Relaxed structures from a DFT study of the ligand transfer F* + SiCl3(CH3) → Cl* + SiFCl2(CH3), which hands Cl to a top Zr atom (originally bonded to 6 F) on β-ZrF4(100)

They can include metastable forms and reference structures, such as a clean host or a free molecule. Learned potentials proposed many of the starting structures, and made any amorphous part.

A slab (CCl3F128H3SiZr32), relaxed in r2SCAN+rVV10 with the first 54 atoms held:
168
Lattice="12.5928 0 0 3.1541 12.1914 0 0 0 32.5" pbc="T T F"
F 8.293 0.229 6.013
F 3.203 1.425 6
F 3.574 6.325 6.014
F 11.076 7.521 6
F 10.513 4.226 6.604
F 6.764 6.041 6.618
F 5.794 10.322 6.604
F 14.638 12.137 6.617
F 1.495 4.386 6.896
F 9.369 10.482 6.896
F 5.878 0.895 7.079
F 13.751 6.991 7.079
F 4.005 3.724 7.285
F 11.879 9.819 7.285
Zr 4.113 1.719 7.613
Zr 2.83 5.574 7.57
Zr 11.987 7.815 7.613
Zr 10.704 11.67 7.57
F 10.845 2.102 8.087
F 6.126 8.197 8.088
F 8.74 5.354 8.188
F 4.021 11.45 8.188
F 11.486 5.972 8.32
F 6.767 12.068 8.32
F 4.787 5.819 8.4
F 12.66 11.915 8.4
Zr 11.532 0.152 8.48
Zr 10.416 4.125 8.471
Zr 6.812 6.248 8.48
Zr 5.697 10.221 8.471
F 7.436 0.999 9.049
F 2.662 2.151 9
F 2.717 7.094 9.049
F 10.536 8.247 9.001
F 0.376 1.393 9.327
F 5.309 2.244 9.284
F 8.855 3.015 9.265
F 12.305 3.808 9.312
F 6.688 4.335 9.289
F 8.249 7.488 9.327
F 13.182 8.34 9.285
F 4.135 9.111 9.265
F 7.586 9.904 9.312
F 14.561 10.431 9.289
F 2.225 4.56 9.396
F 10.1 10.656 9.396
F 10.72 0.757 10.428
Zr 7.088 2.545 10.386
Zr 1.327 2.974 10.4
F 10.132 5.055 10.414
F 6.001 6.853 10.428
Zr 2.369 8.641 10.386
Zr 9.201 9.069 10.4
F 5.413 11.15 10.414
F 6.21 0.953 11.439
F 1.832 1.192 11.447
F 14.079 7.05 11.438
F 9.704 7.288 11.448
F 8.641 1.646 11.492
F 3.09 3.341 11.499
F 8.029 4.056 11.458
F 13.39 4.644 11.538
F 3.92 7.74 11.492
F 10.964 9.436 11.499
F 3.31 10.151 11.46
F 8.671 10.739 11.539
F 12.281 2.46 11.565
F 5.624 3.476 11.557
F 7.561 8.556 11.565
F 13.497 9.57 11.558
Zr 9.381 5.39 12.343
Zr 4.662 11.487 12.344
F 12.212 0.098 12.365
Zr 10.607 1.465 12.367
F 10.291 3.487 12.39
F 7.492 6.194 12.365
Zr 5.887 7.56 12.367
F 5.571 9.583 12.389
F 5.089 5.686 12.749
F 12.962 11.782 12.747
F 11.388 5.684 12.773
F 6.668 11.779 12.774
F 2.688 5.175 13.132
F 10.562 11.271 13.131
F 4.606 1.787 13.151
Zr 4.303 3.817 13.177
Zr 13.402 5.988 13.154
F 12.478 7.884 13.161
Zr 12.175 9.914 13.178
Zr 8.682 12.084 13.155
F 1.508 0.662 13.963
F 6.91 1.26 13.962
F 9.302 1.787 13.983
F 13.084 4.037 14.029
F 8.611 4.335 14.016
F 9.382 6.755 13.964
F 2.192 7.362 13.953
F 4.584 7.888 13.984
F 8.361 10.138 14.036
F 3.899 10.433 14.022
F 11.804 1.858 14.083
F 2.673 2.842 14.062
F 6.218 3.65 14.075
F 7.086 7.954 14.083
F 10.54 8.942 14.059
F 14.094 9.755 14.071
F 4.868 0.187 15.093
Zr 0.973 2.311 15.137
Zr 7.823 2.721 15.123
F 4.165 4.628 15.104
F 12.749 6.271 15.094
Zr 8.846 8.405 15.136
Zr 3.097 8.821 15.12
F 12.038 10.723 15.11
F 9.588 3.204 16.111
F 4.857 9.287 16.131
F 0.232 0.666 16.236
F 8.225 0.948 16.213
F 2.604 1.475 16.234
F 6.056 2.198 16.203
F 8.112 6.755 16.236
F 3.492 7.049 16.205
F 10.481 7.576 16.23
F 13.919 8.297 16.192
F 1.875 3.904 16.255
F 9.739 10.003 16.257
F 12.158 3.041 16.475
F 7.363 4.224 16.512
F 7.435 9.121 16.478
F 15.227 10.327 16.509
Zr 4.487 1.119 17.039
Zr 3.341 5.141 17.046
Zr 12.363 7.211 17.042
F 11.421 5.364 17.117
Zr 11.207 11.229 17.053
F 6.729 11.451 17.113
F 5.397 5.732 17.162
F 13.258 11.8 17.225
F 4.111 3.21 17.335
F 11.976 9.302 17.337
F 14.078 6.056 17.434
F 9.357 12.162 17.44
Zr 7.295 5.728 17.908
Zr 15.176 11.826 17.914
Zr 10.717 3.526 17.951
Zr 5.996 9.625 17.953
F 4.506 11.23 18.225
F 9.202 5.113 18.26
F 11.666 1.547 18.442
F 6.949 7.637 18.457
F 9.221 2.503 18.573
F 4.516 8.633 18.639
F 4.252 1.118 18.902
F 3.484 5.223 18.911
F 12.157 7.217 18.903
F 11.299 11.29 18.925
F 6.691 4.838 19.446
F 11.678 4.05 19.477
F 6.93 10.158 19.499
F 14.694 10.943 19.495
H 7.191 1.914 19.633
C 6.885 1.743 20.665
H 6.534 0.715 20.767
H 6.068 2.423 20.912
Cl 9.856 0.757 21.363
Cl 9.03 3.944 21.608
Si 8.315 2.034 21.78
Cl 7.774 1.748 23.724

A slab (CCl3F128H3SiZr32), relaxed in r2SCAN+rVV10 with the first 54 atoms held:
168
Lattice="12.5928 0 0 3.1541 12.1914 0 0 0 32.5" pbc="T T F"
F 8.293 0.229 6.013
F 3.203 1.425 6
F 3.574 6.325 6.014
F 11.076 7.521 6
F 10.513 4.226 6.604
F 6.764 6.041 6.618
F 5.794 10.322 6.604
F 14.638 12.137 6.618
F 1.495 4.386 6.896
F 9.369 10.482 6.896
F 5.878 0.895 7.079
F 13.751 6.991 7.079
F 4.005 3.724 7.285
F 11.879 9.819 7.285
Zr 4.113 1.719 7.613
Zr 2.83 5.574 7.57
Zr 11.987 7.815 7.613
Zr 10.704 11.67 7.57
F 10.845 2.102 8.087
F 6.126 8.197 8.088
F 8.74 5.354 8.188
F 4.021 11.45 8.188
F 11.486 5.972 8.32
F 6.767 12.068 8.32
F 4.787 5.819 8.4
F 12.66 11.915 8.4
Zr 11.532 0.152 8.48
Zr 10.416 4.125 8.471
Zr 6.812 6.248 8.48
Zr 5.697 10.221 8.471
F 7.436 0.999 9.049
F 2.662 2.151 9
F 2.717 7.094 9.049
F 10.536 8.247 9.001
F 0.376 1.393 9.327
F 5.309 2.244 9.284
F 8.855 3.015 9.265
F 12.305 3.808 9.312
F 6.688 4.335 9.289
F 8.249 7.488 9.327
F 13.182 8.34 9.285
F 4.135 9.111 9.265
F 7.586 9.904 9.312
F 14.561 10.431 9.289
F 2.225 4.56 9.396
F 10.1 10.656 9.396
F 10.72 0.757 10.428
Zr 7.088 2.545 10.386
Zr 1.327 2.974 10.4
F 10.132 5.055 10.414
F 6.001 6.853 10.428
Zr 2.369 8.641 10.386
Zr 9.201 9.069 10.4
F 5.413 11.15 10.414
F 1.834 1.195 11.447
F 14.082 7.045 11.43
F 9.701 7.287 11.449
F 6.212 0.963 11.462
F 8.642 1.645 11.488
F 3.097 3.348 11.493
F 8.028 4.054 11.458
F 13.399 4.641 11.542
F 3.92 7.737 11.487
F 10.965 9.431 11.494
F 3.311 10.151 11.46
F 8.666 10.744 11.536
F 12.281 2.461 11.568
F 5.623 3.476 11.559
F 7.559 8.559 11.56
F 13.501 9.572 11.559
Zr 9.38 5.387 12.344
Zr 4.66 11.488 12.345
F 12.209 0.098 12.362
Zr 10.607 1.463 12.367
F 10.289 3.484 12.394
F 7.494 6.194 12.363
Zr 5.885 7.563 12.365
F 5.571 9.588 12.388
F 12.962 11.78 12.745
F 5.099 5.684 12.763
F 11.389 5.683 12.767
F 6.665 11.784 12.78
F 2.696 5.19 13.146
Zr 13.405 5.996 13.148
F 12.475 7.884 13.136
F 10.559 11.261 13.114
F 4.613 1.787 13.186
Zr 4.305 3.816 13.177
Zr 12.172 9.913 13.174
Zr 8.677 12.074 13.167
F 2.181 7.382 13.95
F 1.492 0.664 13.961
F 6.911 1.214 14.016
F 9.289 1.773 13.977
F 2.643 2.857 14.011
F 13.066 4.059 14.034
F 8.61 4.325 14.021
F 9.382 6.746 13.961
F 4.574 7.893 13.972
F 8.373 10.13 14.027
F 3.89 10.434 14.02
F 11.799 1.858 14.092
F 6.236 3.626 14.071
F 7.084 7.965 14.069
F 10.549 8.927 14.064
F 14.079 9.759 14.086
F 4.851 0.157 15.112
Zr 0.975 2.335 15.129
Zr 7.822 2.704 15.129
F 4.188 4.589 15.119
F 12.751 6.303 15.086
Zr 8.846 8.394 15.131
Zr 3.095 8.827 15.128
F 12.019 10.727 15.107
F 9.615 3.187 16.073
F 4.869 9.262 16.112
F 2.653 1.493 16.167
F 6.057 2.192 16.214
F 1.897 3.921 16.231
F 8.045 6.763 16.188
F 3.505 7.023 16.179
F 10.459 7.529 16.233
F 13.937 8.308 16.226
F 0.289 0.675 16.262
F 8.281 0.949 16.271
F 9.747 9.968 16.256
F 12.194 3.04 16.487
F 7.403 4.207 16.537
F 7.434 9.158 16.456
F 15.255 10.351 16.506
Zr 12.366 7.203 17.034
Zr 4.492 1.111 17.055
Zr 3.352 5.136 17.058
F 11.481 5.335 17.08
Zr 11.205 11.205 17.058
F 5.408 5.701 17.22
F 6.687 11.477 17.213
F 11.94 9.253 17.345
F 13.268 11.578 17.289
F 4.098 3.195 17.37
F 14.093 6.062 17.432
F 9.359 12.131 17.387
Zr 10.638 3.582 17.911
Zr 7.331 5.735 17.913
Zr 5.989 9.553 17.941
Zr 15.197 11.892 17.903
F 11.123 1.52 18.161
F 9.293 5.344 18.19
F 4.429 10.973 18.22
F 7.072 7.657 18.45
F 8.994 2.897 18.633
F 4.602 8.39 18.568
F 4.443 1.133 18.941
F 3.455 5.207 18.93
F 12.15 7.162 18.9
F 11.25 11.248 18.935
Cl 1.302 1.627 18.989
F 11.666 3.943 19.457
F 6.845 4.971 19.556
F 6.813 10.113 19.552
F 14.829 11.355 19.67
Si 1.458 1.573 21.107
H 6.407 12.127 21.069
H 4.821 11.35 21.266
Cl 2.526 3.228 21.54
C 2.283 0.009 21.562
Cl 12.168 1.717 21.823
H 5.58 12.168 22.644

A slab (CCl3F128H3SiZr32), relaxed in r2SCAN+rVV10 with the first 54 atoms held:
168
Lattice="12.5928 0 0 3.1541 12.1914 0 0 0 32.5" pbc="T T F"
F 8.293 0.229 6.013
F 3.203 1.425 6
F 3.574 6.325 6.014
F 11.076 7.521 6
F 10.513 4.226 6.604
F 6.764 6.041 6.618
F 5.794 10.322 6.604
F 14.638 12.137 6.618
F 1.495 4.386 6.896
F 9.369 10.482 6.896
F 5.878 0.895 7.079
F 13.751 6.991 7.079
F 4.005 3.724 7.285
F 11.879 9.819 7.285
Zr 4.113 1.719 7.613
Zr 2.83 5.574 7.57
Zr 11.987 7.815 7.613
Zr 10.704 11.67 7.57
F 10.845 2.102 8.087
F 6.126 8.197 8.088
F 8.74 5.354 8.188
F 4.021 11.45 8.188
F 11.486 5.972 8.32
F 6.767 12.068 8.32
F 4.787 5.819 8.4
F 12.66 11.915 8.4
Zr 11.532 0.152 8.48
Zr 10.416 4.125 8.471
Zr 6.812 6.248 8.48
Zr 5.697 10.221 8.471
F 7.436 0.999 9.049
F 2.662 2.151 9
F 2.717 7.094 9.049
F 10.536 8.247 9.001
F 0.376 1.393 9.327
F 5.309 2.244 9.284
F 8.855 3.015 9.265
F 12.305 3.808 9.312
F 6.688 4.335 9.289
F 8.249 7.488 9.327
F 13.182 8.34 9.285
F 4.135 9.111 9.265
F 7.586 9.904 9.312
F 14.561 10.431 9.289
F 2.225 4.56 9.396
F 10.1 10.656 9.396
F 10.72 0.757 10.428
Zr 7.088 2.545 10.386
Zr 1.327 2.974 10.4
F 10.132 5.055 10.414
F 6.001 6.853 10.428
Zr 2.369 8.641 10.386
Zr 9.201 9.069 10.4
F 5.413 11.15 10.414
F 1.833 1.195 11.447
F 14.082 7.045 11.43
F 9.701 7.287 11.449
F 6.212 0.963 11.461
F 8.642 1.645 11.488
F 3.097 3.348 11.493
F 8.028 4.054 11.458
F 13.399 4.641 11.542
F 3.92 7.737 11.487
F 10.965 9.431 11.494
F 3.311 10.151 11.46
F 8.666 10.744 11.536
F 12.281 2.461 11.568
F 5.623 3.476 11.559
F 7.558 8.559 11.56
F 13.501 9.572 11.559
Zr 9.38 5.387 12.344
Zr 4.66 11.488 12.345
F 12.209 0.097 12.362
Zr 10.607 1.463 12.366
F 10.29 3.484 12.394
F 7.493 6.194 12.362
Zr 5.885 7.563 12.366
F 5.57 9.587 12.389
F 12.962 11.78 12.745
F 5.099 5.684 12.763
F 11.389 5.684 12.766
F 6.664 11.783 12.78
F 2.696 5.19 13.146
Zr 13.405 5.996 13.148
F 12.475 7.885 13.136
F 10.56 11.261 13.115
F 4.612 1.787 13.184
Zr 4.305 3.816 13.177
Zr 12.172 9.913 13.174
Zr 8.677 12.074 13.167
F 1.492 0.664 13.962
F 6.91 1.214 14.016
F 9.288 1.772 13.976
F 2.643 2.858 14.011
F 13.065 4.059 14.034
F 8.608 4.325 14.019
F 9.381 6.745 13.961
F 2.182 7.382 13.951
F 4.574 7.893 13.973
F 8.373 10.131 14.027
F 3.892 10.434 14.022
F 11.799 1.857 14.092
F 6.235 3.625 14.07
F 7.084 7.965 14.068
F 10.549 8.927 14.063
F 14.08 9.759 14.086
F 4.85 0.159 15.111
Zr 0.975 2.336 15.128
Zr 7.822 2.703 15.129
F 4.188 4.589 15.119
F 12.751 6.304 15.086
Zr 8.846 8.394 15.131
Zr 3.095 8.827 15.129
F 12.021 10.726 15.108
F 9.615 3.19 16.068
F 4.87 9.258 16.115
F 2.651 1.495 16.168
F 6.058 2.193 16.216
F 1.896 3.921 16.231
F 8.045 6.763 16.187
F 3.505 7.025 16.182
F 10.459 7.529 16.232
F 13.935 8.309 16.226
F 0.288 0.675 16.262
F 8.283 0.949 16.27
F 9.748 9.969 16.255
F 12.194 3.04 16.487
F 7.401 4.21 16.532
F 7.434 9.158 16.455
F 15.258 10.35 16.51
Zr 12.364 7.203 17.034
Zr 4.491 1.111 17.054
Zr 3.35 5.136 17.06
F 11.48 5.335 17.077
Zr 11.205 11.205 17.059
F 5.405 5.7 17.224
F 6.685 11.478 17.206
F 11.938 9.252 17.347
F 13.269 11.574 17.295
F 4.098 3.195 17.371
F 14.092 6.063 17.432
F 9.358 12.132 17.386
Zr 10.635 3.583 17.908
Zr 7.331 5.734 17.912
Zr 5.991 9.555 17.941
Zr 15.199 11.895 17.904
F 11.119 1.521 18.158
F 9.293 5.346 18.187
F 4.433 10.98 18.223
F 7.065 7.654 18.447
F 8.987 2.898 18.623
F 4.602 8.405 18.585
F 4.435 1.126 18.939
F 3.448 5.203 18.933
F 12.148 7.16 18.9
F 11.248 11.25 18.936
Cl 1.295 1.635 18.994
F 11.654 3.947 19.458
F 6.841 10.111 19.54
F 6.85 4.968 19.556
F 14.839 11.374 19.679
H 6.311 11.981 21.033
Si 1.465 1.533 21.109
H 4.679 11.302 21.225
C 5.349 12.106 21.532
Cl 2.633 3.114 21.559
Cl 12.193 1.777 21.844
H 5.495 12.046 22.612

A slab (CCl3F128H3SiZr32), relaxed in r2SCAN+rVV10 with the first 54 atoms held:
168
Lattice="12.5928 0 0 3.1541 12.1914 0 0 0 32.5" pbc="T T F"
F 8.293 0.229 6.013
F 3.203 1.425 6
F 3.574 6.325 6.014
F 11.076 7.521 6
F 10.513 4.226 6.604
F 6.764 6.041 6.618
F 5.794 10.322 6.604
F 14.638 12.137 6.618
F 1.495 4.386 6.896
F 9.369 10.482 6.896
F 5.878 0.895 7.079
F 13.751 6.991 7.079
F 4.005 3.724 7.285
F 11.879 9.819 7.285
Zr 4.113 1.719 7.613
Zr 2.83 5.574 7.57
Zr 11.987 7.815 7.613
Zr 10.704 11.67 7.57
F 10.845 2.102 8.087
F 6.126 8.197 8.088
F 8.74 5.354 8.188
F 4.021 11.45 8.188
F 11.486 5.972 8.32
F 6.767 12.068 8.32
F 4.787 5.819 8.4
F 12.66 11.915 8.4
Zr 11.532 0.152 8.48
Zr 10.416 4.125 8.471
Zr 6.812 6.248 8.48
Zr 5.697 10.221 8.471
F 7.436 0.999 9.049
F 2.662 2.151 9
F 2.717 7.094 9.049
F 10.536 8.247 9.001
F 0.376 1.393 9.327
F 5.309 2.244 9.284
F 8.855 3.015 9.265
F 12.305 3.808 9.312
F 6.688 4.335 9.289
F 8.249 7.488 9.327
F 13.182 8.34 9.285
F 4.135 9.111 9.265
F 7.586 9.904 9.312
F 14.561 10.431 9.289
F 2.225 4.56 9.396
F 10.1 10.656 9.396
F 10.72 0.757 10.428
Zr 7.088 2.545 10.386
Zr 1.327 2.974 10.4
F 10.132 5.055 10.414
F 6.001 6.853 10.428
Zr 2.369 8.641 10.386
Zr 9.201 9.069 10.4
F 5.413 11.15 10.414
F 6.205 0.959 11.448
F 14.084 7.045 11.436
F 9.704 7.286 11.448
F 1.833 1.195 11.451
F 8.64 1.644 11.49
F 3.095 3.347 11.495
F 8.029 4.053 11.462
F 13.398 4.639 11.546
F 3.921 7.739 11.485
F 10.964 9.432 11.491
F 3.311 10.153 11.459
F 8.662 10.743 11.532
F 12.281 2.461 11.567
F 5.622 3.475 11.558
F 7.562 8.556 11.562
F 13.5 9.572 11.556
Zr 9.381 5.389 12.344
Zr 4.661 11.488 12.346
F 12.211 0.099 12.365
Zr 10.608 1.463 12.368
F 10.289 3.484 12.392
F 7.493 6.192 12.364
Zr 5.886 7.562 12.366
F 5.573 9.587 12.386
F 12.962 11.781 12.743
F 5.094 5.683 12.754
F 11.39 5.68 12.772
F 6.665 11.785 12.78
F 2.694 5.187 13.145
F 12.473 7.884 13.136
F 10.559 11.267 13.106
F 4.61 1.789 13.177
Zr 4.301 3.816 13.175
Zr 13.404 5.995 13.155
Zr 12.172 9.913 13.17
Zr 8.679 12.077 13.156
F 1.494 0.658 13.974
F 6.914 1.237 13.98
F 9.296 1.779 13.98
F 2.648 2.853 14.031
F 13.073 4.06 14.048
F 8.618 4.329 14.026
F 9.384 6.75 13.96
F 2.179 7.376 13.96
F 4.572 7.889 13.968
F 8.369 10.131 14.024
F 3.896 10.431 14.017
F 11.804 1.856 14.095
F 6.233 3.644 14.066
F 7.085 7.961 14.072
F 10.544 8.931 14.056
F 14.08 9.756 14.082
F 4.874 0.166 15.101
Zr 0.973 2.325 15.142
Zr 7.816 2.711 15.117
F 4.183 4.599 15.115
F 12.746 6.311 15.094
Zr 8.849 8.4 15.132
Zr 3.1 8.83 15.129
F 12.009 10.723 15.092
F 9.609 3.173 16.093
F 4.876 9.243 16.109
F 8.245 0.959 16.247
F 2.645 1.493 16.197
F 6.045 2.2 16.193
F 8.07 6.751 16.191
F 3.506 7.027 16.182
F 10.469 7.553 16.237
F 13.942 8.319 16.233
F 0.29 0.689 16.303
F 1.896 3.912 16.251
F 9.743 9.998 16.254
F 12.185 3.047 16.487
F 7.403 4.201 16.539
F 7.441 9.134 16.462
F 2.681 10.367 16.487
Zr 4.492 1.105 17.043
Zr 3.356 5.141 17.048
Zr 12.372 7.218 17.041
Zr 11.217 11.222 17.05
F 11.474 5.351 17.096
F 6.723 11.456 17.138
F 5.411 5.704 17.206
F 13.279 11.647 17.155
F 4.113 3.207 17.37
F 14.094 6.064 17.432
F 11.946 9.275 17.351
F 9.36 12.162 17.441
Zr 10.646 3.576 17.908
Zr 7.331 5.736 17.909
Zr 5.995 9.581 17.941
Zr 15.178 11.86 17.924
F 11.139 1.502 18.178
F 9.292 5.321 18.204
F 4.475 11.053 18.16
F 7.038 7.643 18.448
F 4.588 8.468 18.607
F 9.039 2.881 18.691
F 4.232 1.125 18.914
F 3.465 5.222 18.924
F 12.159 7.175 18.908
F 11.324 11.314 18.92
F 0.754 1.067 19.248
F 11.801 3.875 19.389
F 6.835 4.936 19.534
F 6.914 10.119 19.499
Cl 14.512 10.717 19.845
H 3.031 2.85 20.22
H 1.518 3.795 20.292
Si 1.131 1.461 20.814
C 2.098 3.001 20.764
Cl 5.293 12.049 21.497
Cl 11.942 1.625 21.749
H 2.341 3.315 21.78

A slab (CCl3F128H3SiZr32), relaxed in r2SCAN+rVV10 with the first 54 atoms held:
168
Lattice="12.5928 0 0 3.1541 12.1914 0 0 0 32.5" pbc="T T F"
F 8.293 0.229 6.013
F 3.203 1.425 6
F 3.574 6.325 6.014
F 11.076 7.521 6
F 10.513 4.226 6.604
F 6.764 6.041 6.618
F 5.794 10.322 6.604
F 14.638 12.137 6.618
F 1.495 4.386 6.896
F 9.369 10.482 6.896
F 5.878 0.895 7.079
F 13.751 6.991 7.079
F 4.005 3.724 7.285
F 11.879 9.819 7.285
Zr 4.113 1.719 7.613
Zr 2.83 5.574 7.57
Zr 11.987 7.815 7.613
Zr 10.704 11.67 7.57
F 10.845 2.102 8.087
F 6.126 8.197 8.088
F 8.74 5.354 8.188
F 4.021 11.45 8.188
F 11.486 5.972 8.32
F 6.767 12.068 8.32
F 4.787 5.819 8.4
F 12.66 11.915 8.4
Zr 11.532 0.152 8.48
Zr 10.416 4.125 8.471
Zr 6.812 6.248 8.48
Zr 5.697 10.221 8.471
F 7.436 0.999 9.049
F 2.662 2.151 9
F 2.717 7.094 9.049
F 10.536 8.247 9.001
F 0.376 1.393 9.327
F 5.309 2.244 9.284
F 8.855 3.015 9.265
F 12.305 3.808 9.312
F 6.688 4.335 9.289
F 8.249 7.488 9.327
F 13.182 8.34 9.285
F 4.135 9.111 9.265
F 7.586 9.904 9.312
F 14.561 10.431 9.289
F 2.225 4.56 9.396
F 10.1 10.656 9.396
F 10.72 0.757 10.428
Zr 7.088 2.545 10.386
Zr 1.327 2.974 10.4
F 10.132 5.055 10.414
F 6.001 6.853 10.428
Zr 2.369 8.641 10.386
Zr 9.201 9.069 10.4
F 5.413 11.15 10.414
F 6.206 0.96 11.45
F 14.082 7.045 11.435
F 9.704 7.286 11.448
F 1.833 1.196 11.452
F 8.641 1.644 11.489
F 3.095 3.348 11.494
F 8.029 4.053 11.461
F 13.399 4.639 11.548
F 3.92 7.739 11.486
F 10.966 9.43 11.489
F 3.311 10.153 11.459
F 8.662 10.742 11.533
F 12.282 2.461 11.568
F 5.622 3.475 11.557
F 7.561 8.556 11.562
F 13.501 9.571 11.557
Zr 9.381 5.389 12.343
Zr 4.661 11.489 12.347
F 12.211 0.1 12.367
Zr 10.609 1.463 12.368
F 10.29 3.484 12.393
F 7.494 6.192 12.364
Zr 5.887 7.562 12.366
F 5.573 9.587 12.387
F 12.963 11.781 12.741
F 5.093 5.683 12.754
F 11.39 5.681 12.772
F 6.664 11.785 12.78
F 2.692 5.187 13.149
F 12.473 7.883 13.14
F 10.559 11.266 13.103
F 4.61 1.789 13.176
Zr 4.301 3.816 13.174
Zr 13.403 5.995 13.156
Zr 12.172 9.913 13.169
Zr 8.678 12.076 13.159
F 1.493 0.657 13.979
F 6.912 1.232 13.985
F 9.293 1.775 13.976
F 2.645 2.851 14.027
F 13.069 4.059 14.049
F 8.616 4.329 14.023
F 9.387 6.748 13.96
F 2.18 7.381 13.953
F 4.574 7.889 13.967
F 8.37 10.132 14.027
F 3.894 10.431 14.017
F 11.803 1.856 14.1
F 6.235 3.641 14.063
F 7.087 7.961 14.072
F 10.544 8.932 14.054
F 14.077 9.759 14.085
F 4.869 0.168 15.1
Zr 0.975 2.33 15.145
Zr 7.815 2.709 15.115
F 4.183 4.59 15.113
F 12.753 6.306 15.099
Zr 8.852 8.398 15.132
Zr 3.1 8.829 15.126
F 12.006 10.726 15.09
F 9.618 3.174 16.074
F 4.875 9.242 16.108
F 8.25 0.961 16.247
F 2.641 1.502 16.205
F 6.045 2.205 16.195
F 1.895 3.918 16.248
F 8.079 6.753 16.192
F 3.502 7.023 16.171
F 10.481 7.546 16.233
F 13.946 8.318 16.234
F 0.29 0.69 16.309
F 9.746 9.986 16.258
F 12.189 3.047 16.498
F 7.414 4.198 16.535
F 7.441 9.136 16.457
F 2.682 10.363 16.492
Zr 4.492 1.111 17.049
Zr 12.378 7.218 17.048
Zr 11.216 11.222 17.047
Zr 3.361 5.144 17.051
F 11.487 5.348 17.122
F 6.715 11.461 17.142
F 5.427 5.709 17.159
F 13.281 11.64 17.156
F 4.11 3.216 17.385
F 14.098 6.064 17.443
F 11.951 9.278 17.351
F 9.363 12.155 17.423
Zr 10.633 3.574 17.899
Zr 7.324 5.736 17.902
Zr 5.997 9.582 17.937
Zr 15.178 11.86 17.919
F 11.132 1.499 18.179
F 9.286 5.315 18.201
F 4.469 11.05 18.167
F 7.035 7.643 18.443
F 9.013 2.866 18.65
F 4.589 8.474 18.606
F 4.283 1.109 18.918
F 3.534 5.316 18.913
F 12.161 7.19 18.914
F 11.326 11.323 18.918
F 0.723 1.048 19.267
F 11.696 3.85 19.452
F 6.824 4.938 19.526
F 6.921 10.111 19.496
Cl 14.506 10.759 19.876
Cl 2.221 3.14 20.574
Si 1.14 1.461 20.816
H 11.575 2.441 21.344
Cl 5.437 12.122 21.451
C 12.207 1.676 21.793
H 11.659 0.736 21.858
H 12.473 1.994 22.803
